r2SCAN run on a-Ga-Zn-O (cation ratio Ga:Zn = 5:1), 12 O atoms (those within 4 Å of the defect) at an O vacancy (charge 0; the missing O was bonded to 3 Ga; nearest metals Ga at 1.2 Å, Ga at 1.7 Å, Ga at 2.6 Å, Ga at 3.1 Å and Ga at 3.1 Å) (remark: not checked against measurements; a learned potential made the glass; includes a lasting rearrangement of the glass) finished: mean initial-state O 1s binding-energy shift (relative to the same atoms without the defect) = -0.15 eV
r2SCAN run on a-In-Zn-O (cation ratio In:Zn = 2:1), 12 non-hydroxyl O atoms (those within 4 Å of the defect) at interstitial H (charge +1; as a hydroxyl; nearest metals Zn at 2.4 Å, In at 2.6 Å, In at 2.8 Å, In at 2.8 Å and In at 3.4 Å) (remark: not checked against measurements; a learned potential made the glass; includes a lasting rearrangement of the glass; without the cell's charged background, about 0.2 eV higher per unit of positive charge) finished: mean initial-state O 1s binding-energy shift (relative to the same atoms without the defect) = 0.01 eV